Computed values

Q: What does DFT (r2SCAN) give for SrMg4Zn in #51?
A: The width of the energy range where the principal components of Re ε differ in sign is 0.00 eV and the absorptive part ε2 of the interband dielectric function averaged from 800 to 2500 nm is 40.